DFT results

Calculations on tetragonal PdPt₁₂Zn₃ (space group P4/mmm) with r2SCAN yield a permittivity at 633 nm (ε1) of -16 and a permittivity at 633 nm (ε2) of 22.

Calculations on monoclinic Ba₂Hf₃Se₈ (space group C2/m) with r2SCAN+rVV10 yield a nearest neighbours (Hf–Se) of 2.61 Å and a nearest neighbours (Ba–Se) of 3.19 Å.

With r2SCAN, we obtain for tetragonal Sr₅Cd₃ (space group I4/mcm) a nearest neighbours (Cd–Cd) of 2.97 Å and a nearest neighbours (Sr–Cd) of 3.48 Å.

Calculations on tetragonal Ra₂Cu₂CmNbO₈ (space group P4/mmm) with r2SCAN+U yield a nearest neighbours (Nb–O) of 1.96 Å, a nearest neighbours (Cu–O) of 2.00 Å, a nearest neighbours (Cm–O) of 2.49 Å and a nearest neighbours (Ra–O) of 2.85 Å.

Calculations on recoil-free γ-ray resonance absorption by tin-119 in triclinic Co₂Fe₃Sn(PO₄)₆ (space group P1) with r2SCAN yield an isomer shift against CaSnO3 or SnO2 (Sn) of -0.24 mm/s, a quadrupole splitting (Sn) of -0.14 mm/s, a field gradient Vzz (Sn) of 1.56 ×10²¹ V/m² and a field gradient's asymmetry (Sn) of 0.62.

Calculations on NaAm(CO3)2 (space group Pmc21) with r2SCAN yield a distance to the next valence band of its spin of 0.00 eV.

With r2SCAN, we obtain for tetragonal BaCu₅In (space group I-4m2) a resistivity times mean free path along worst axis of 18.7 ×10⁻¹⁶ Ω m².

Calculations on Pb6CdTeO10 (space group C2221) with r2SCAN yield a mean Bader charge (Pb) of 1.30 e, a mean Bader charge (Cd) of 1.29 e, a mean Bader charge (Te) of 3.34 e and a mean Bader charge (O) of -1.24 e.

With r2SCAN, we obtain for tetragonal Co₂AlB₂ (space group P4/mbm) a volume of 8.6 Å³/atom.

With r2SCAN, we obtain for orthorhombic Ca₃Pd₂Zn₉ (space group Immm) a plasma frequency of 4.60 eV, a rms Fermi velocity of 5.86 ×10⁵ m/s, a resistivity times mean free path of 14.9 ×10⁻¹⁶ Ω m², a lowest plasma frequency of 3.77 eV, a highest plasma frequency of 5.37 eV and a resistivity times mean free path along best axis of 11.2 ×10⁻¹⁶ Ω m².

Calculations on cubic YbLuRh₄ (space group F-43m) with r2SCAN yield an energy of formation of -0.72 eV/atom.

With r2SCAN, we obtain for AlSnTaO6 (space group P-31c) an elastic constant (C11) of 407 GPa, an elastic constant (C12) of 156 GPa, an elastic constant (C13) of 147 GPa, an elastic constant (C33) of 302 GPa, an elastic constant (C44) of 129 GPa and an elastic constant (C15) of 4.4 GPa.